{"compound": "Al4P2AsSb", "space_group": "No. 8", "system": "(010) facet, slab thickness = 8.1 Å", "method": "HSE06@PBE", "E_vac − E_CBM [eV]": 3.94}
{"compound": "PtSSe", "system": "atomically thin sheet", "method": "LDA", "remark": "doubtful", "E_vac − E_CBM [eV]": 5.06}
{"compound": "NbNaO3", "space_group": "No. 161", "system": "(11-20) facet, slab thickness = 11.0 Å", "method": "PBE0@PBE", "computed VBM–CBM gap [eV]": 5.11, "measured": "bulk NbNaO3 (Pbcm): band gap = 3.48 eV"}
{"compound": "NbTa3S8", "space_group": "No. 25", "system": "substitutional Se on the S site (Se_{S}) (site 1 of 4), sublattice concentration 1/16", "method": "optB88-vdW", "remark": "doubtful: it includes the strain energy of another functional's geometry", "substitution energy E_sub [eV]": 0.67}